DFT results

We ran DFT (r2SCAN) on MnCo₂Pt [Fm-3m] and found that its cell volume per atom is 13.0 A^3/atom.
We ran DFT (r2SCAN) on Ti4ON3 [Pm-3m] and found that its cell volume per atom is 9.5 A^3/atom.
When cobalt(II) telluride (CoTe) [P6₃/mmc] is calculated with r2SCAN+rVV10, the cell volume per atom is 18.3 A^3/atom.
We ran r2SCAN+rVV10 on Rh₃As₁₃ [R-3] (spin polarisation off) and found that its cell volume per atom is 20.0 A^3/atom.
We ran r2SCAN+rVV10 on La2PdAg2Bi4 [P21/m] and found that its cell volume per atom is 26.6 A^3/atom.
We ran r2SCAN+rVV10 on CrHfO5 [P21212] and found that its cell volume per atom is 12.4 A^3/atom.
When platinum dioxide (PtO₂) [Pnma] (spin polarisation off) is calculated with DFT (r2SCAN), the cell volume per atom is 11.3 A^3/atom.
When LaFeN₂ [P3₁21] is calculated with DFT (r2SCAN), the cell volume per atom is 14.8 A^3/atom.
When Th2BC [Cmcm] is calculated with DFT (r2SCAN), the cell volume per atom is 19.0 A^3/atom.
When Mg₃O₂(TeO₃) [P-1] is calculated with r2SCAN+rVV10, the cell volume per atom is 12.6 A^3/atom.
When Au₂IrWSe₆ [Pm] is calculated with r2SCAN+rVV10, the cell volume per atom is 23.2 A^3/atom.
When Ag26W7O34 [C2] is calculated with hybrid DFT (HSE06), the cell volume per atom is 16.3 A^3/atom.
We ran r2SCAN+rVV10 on Nb₂SiO₇ [P2/c] and found that its cell volume per atom is 11.9 A^3/atom.
When CrNbRuSe₆ [C222₁] is calculated with r2SCAN+rVV10, the cell volume per atom is 21.6 A^3/atom.
When Ca₂GaSnN₃ [Pnma] is calculated with DFT (r2SCAN), the cell volume per atom is 14.8 A^3/atom.
When Ag₂InSbO₆ [C2/c] is calculated with r2SCAN+rVV10, the cell volume per atom is 12.8 A^3/atom.